Computed values

## neutral Si–O bond hydrolysis in Si(OH)₂F–OSiH₃ (SiO₂ cluster model) in water, 4 additional explicit water molecules, pure water, associative mechanism
PBE0-D3(BJ)/SMD//B3LYP-D4 results
remark: this method missed its lab check
Gibbs energy of the fourth transition state relative to the separated reactants (Si-O breaks, 25 °C): 56.4 kJ/mol
Gibbs energy of the product complex relative to the separated reactants (25 °C): 21.2 kJ/mol

## the aqueous cleavage of the Si-O bond of Si(OH)F2-OSi(OH)3 (a cluster model of SiO2) by two HF, 3 further explicit waters, etchant at 1 mol/L, its parts already together, associative path
ωB97M-V/C-PCM//B3LYP-D4 results
remark: this method missed its lab check; in ωB97M-V/SMD it lies below a neighboring minimum, so is no barrier from that side
Gibbs energy of the fourth transition state relative to the separated reactants (H transfer, 25 °C): 1.5 kJ/mol

## the aqueous cleavage of the Si-O bond of SiF3-OSi(OH)3 (a cluster model of SiO2) by OH⁻, 4 further explicit waters, etchant at 1 mol/L, associative path
LC-ωPBE-D3(BJ)/SMD//B3LYP-D4 results
remark: this method missed its lab check
Gibbs energy of the fourth transition state relative to the separated reactants (Si-O breaks and 2 H transfers, 25 °C): -24.3 kJ/mol
Gibbs energy of the product complex relative to the separated reactants (25 °C): -74.9 kJ/mol

## ring opening of SiF₂O(SiH₂O) (a cluster model for strained SiO₂) by H₃PO₄ in water at the Si–O bond of SiF₂-O, microsolvated by 3 extra waters, 1 mol/L etchant, associative route
PBE0-D3(BJ)/SMD//B3LYP-D4 results
remark: this method missed its lab check; in ωB97M-V/SMD it lies below a neighboring minimum, so is no barrier from that side
Gibbs energy of the fourth transition state relative to the separated reactants (H transfer, 25 °C): -19.7 kJ/mol

## cleavage of the Si–N bond by aqueous OH⁻ in the SiF₃-NHSi(CH₃)₃ cluster model of SiCN, microsolvated by 3 extra waters, 1 mol/L etchant, associative route
ωB97M-V/C-PCM//B3LYP-D4 results
remark: this method missed its lab check
Gibbs energy of the fourth transition state relative to the separated reactants (Si-N breaks, 25 °C): -30.7 kJ/mol
Gibbs energy of the product complex relative to the separated reactants (25 °C): -91.2 kJ/mol

## H₃PO₄-facilitated water attack on cluster-modeled SiO₂ (Si(OSiH₃)F₂-OSiH₃) with Si-O bond rupture in an aqueous medium, microsolvated by 3 extra waters, 1 mol/L etchant, associative route
r2SCAN-D4/SMD//B3LYP-D4 results
remark: this method missed its lab check
Gibbs energy of the fourth transition state relative to the separated reactants (Si-O breaks, 25 °C): 50.3 kJ/mol

## HO₂⁻-mediated cleavage of the Si-N bond of the silicon nitride cluster model Si(NH₂)F₂-N(SiH₃)₂ in water, the O-O bond of HO₂⁻ staying intact, microsolvated by 3 extra waters, 1 mol/L etchant, associative route
ωB97M-V/SMD//B3LYP-D4 results
remark: this method missed its lab check; in ωB97M-V/SMD it lies below a neighboring minimum, so is no barrier from that side
Gibbs energy of the fourth transition state relative to the separated reactants (2 H transfers, 25 °C): -7.3 kJ/mol

## cleavage of the Ge–O bond by aqueous F⁻ in the Ge(OH)-OGeOH cluster model of GeO, microsolvated by 3 extra waters, 1 mol/L etchant, associative route
PBE0-D3(BJ)/SMD//B3LYP-D4 results
remark: this method missed its lab check
Gibbs energy of the fourth transition state relative to the separated reactants (Ge-F forms and Ge-O breaks, 25 °C): 41.6 kJ/mol
Gibbs energy of the product complex relative to the separated reactants (25 °C): -20.0 kJ/mol